Simulation summary

Formula; Symmetry; Theory; Result
Mg8PdPt2; Immm; r²SCAN; density of states at the Fermi energy 0.30 per eV per atom
YPt5Sb; P4/mmm; r²SCAN; "Y 4d orbital occupancy per atom 2.2; occupied Y 4d band centre relative to EF -3.78 eV; Pt 5d orbital occupancy per atom 9.0; occupied Pt 5d band centre relative to EF -3.53 eV; Sb 5s orbital occupancy per atom 1.5; occupied Sb 5s band centre relative to EF -11.06 eV"
Ba2ZnHfS5; Cmc2_1; r2SCAN+rVV10; "bulk-to-shear modulus ratio 1.87; longitudinal acoustic velocity 4.17 km s⁻¹; transverse speed of sound 2.33 km s⁻¹; mean sound velocity vm 2.60 km s⁻¹; θ_Debye 266 K; lower limit of lattice thermal conductivity 0.58 W/m-K"
vacancy-ordered double perovskite Cs2HfBr6; Fm-3m; r2SCAN+rVV10; energy separation ΔE to the next valence band 0.00 eV
RbCe2(PO4)3; R-3c; r²SCAN; "principal component of the electric field gradient at the rubidium site -5.81 ×10²¹ V/m²; (Vxx − Vyy)/Vzz at the Rb site 0.00; magnitude of the Rb quadrupole coupling constant 18.7 MHz; highest zero-field quadrupole resonance frequency of the Rb nuclei 9.37 MHz; principal component of the electric field gradient at the cerium site -6.13 ×10²¹ V/m²; (Vxx − Vyy)/Vzz at the Ce site 0.00"
La4RhTe2Se; P2/m; r2SCAN+rVV10; formation energy -1.65 eV atom⁻¹
Y4P2Te; R-3m; r2SCAN+rVV10; "Y 4d orbital occupancy per atom 2.0; P 3p orbital occupancy per atom 3.9; occupied P 3p band centre relative to EF -3.18 eV; Te 5s orbital occupancy per atom 1.6; occupied Te 5s band centre relative to EF -12.23 eV; Te 5p orbital occupancy per atom 4.6"
cubic spinel CaFe2O4; -; r2SCAN+U; mean atomic volume 12.2 Å³ per atom